First-principles data

We ran HSE12s on a (100) slab of titanium tungsten nitride (TiW3N4) (Imm2, no. 44) (slab thickness = 5.7 Å) and found that its computed VBM–CBM gap is 0.00 eV.
We ran DFT-LDA on intermetallic Mn2Co3Al (100) (Cmmm, no. 65) (slab thickness = 7.9 Å) and found that its WF is 4.85 eV.
When Hf2BiSb5 (Cm) is calculated with r2SCAN meta-GGA, the near-Fermi-level density of states (DOS, window half-width ≈ 0.4 eV) is 0.398 states/eV per atom, the shear modulus (VRH average) is 43.38 GPa, the Hill-averaged Young's modulus is 109.1 GPa, the energy relative to the composition-weighted average of HfBi3 and HfSb3 in their Cmcm forms is 5.932 meV per atom, the ν_H is 0.258 and the longitudinal sound velocity v_l (polycrystalline) is 3.724 km s⁻¹.
When a neutral missing Ge atom (VGe) in Sc2GeN (R-3m, no. 166) (28-atom supercell, elemental reference states) is calculated with PET-OMat-S (machine-learned potential), the defect formation enthalpy ΔH_f is 1.60 eV.
When intermetallic TaRuCuPt3 (R3m, no. 160) is calculated with DFT (PBEsol), the formation energy per atom is -0.09 eV/atom.
When a (001) slab of zinc tungsten oxide (Zn2WO4) (C2/c, no. 15) (slab thickness = 10.8 Å) is calculated with DFT (PBEsol) (remark: doubtful: the cells may differ in a second way, such as a distortion that only some of them made, so their differences needn't come from the stated change), the E_surf is 0.85 J m⁻².
We ran r2SCAN meta-GGA on scandium zirconium nitride (Sc2Zr2N3) (C2/m, no. 12) and found that its volume per atom is 13.5 Å^3/atom.
When a (11-20) slab of hafnium niobium nitride (Hf3NbN4) (R-3m, no. 166) (slab thickness = 6.3 Å) is calculated with HSE06 hybrid DFT, the WF is 3.15 eV.